MgHF (Ima2, No. 46) by r²SCAN => energy relative to the ordered Pmn21 structure 0.813 meV atom⁻¹
Cu3AsS4 (Pc) by rMS-RPBEl (remark: doubtful: it includes the strain energy of another functional's geometry) => energy relative to the ordered Pmn21 structure 64.94 meV atom⁻¹
Pb₃SnS₄ (Pmma, No. 51) by WC (remark: doubtful: it includes the strain energy of another functional's geometry) => energy relative to the ordered Pmn21 structure -2.302 meV atom⁻¹
Mg₂GaSbN₄ (Pmc2₁, No. 26) by BEEF-vdW => energy relative to the ordered Pmn21 structure 52.76 meV atom⁻¹
Zn₄SSe₃ (Pmc2₁, No. 26) by HSE06 => energy relative to the ordered Pmn21 structure 0.731 meV atom⁻¹
PdPtB (P2/m, No. 10) by RPA@r²SCAN => energy relative to the ordered Pmn21 structure -8.383 meV atom⁻¹
Cd4S3Se (Pc) by r²SCAN0 (remark: doubtful: it includes the strain energy of another functional's geometry) => energy relative to the ordered Pmn21 structure 1.205 meV atom⁻¹